| crystal | symmetry | method | plasma energy [eV] | square root of the mean-square Fermi velocity [×10⁵ m/s] | product of resistivity and mean free path [×10⁻¹⁶ Ω m²] | lowest plasma frequency ωp [eV] | highest plasma frequency ωp in any direction [eV] | ρλ product along the best axis [×10⁻¹⁶ Ω m²] |
|---|---|---|---|---|---|---|---|---|
| LaAg₂Zn₃ | P6/mmm, No. 191 | r²SCAN | 5.11 | 6.44 | 12.9 | 5.01 | 5.31 | 12.8 |
| LaRhAl₂ | Cmcm, No. 63 | r²SCAN | 3.78 | 4.75 | 17.5 | 3.55 | 3.90 | 17.0 |
| ScRhZn11 | C2/m | r²SCAN | 4.37 | 5.63 | 15.8 | 4.26 | 4.55 | 15.3 |
| HfFe₂P₂ | P3̄m1, No. 164 | r²SCAN | 2.73 | 2.71 | 19.0 | 2.72 | 2.74 | 18.9 |